Simulation summary

According to HISS, an O dangling bond (backed by one Ge) with Cl in place of the O near the interface of GeO2 on Ge(001) (5.0 Å into the a-GeO2 from interface 2) (remark: one site in one model; not checked against measurements) has an E_pass with Cl2 and O2 molecules, E_F at midgap of Ge, negative means exothermic of -1.33 eV.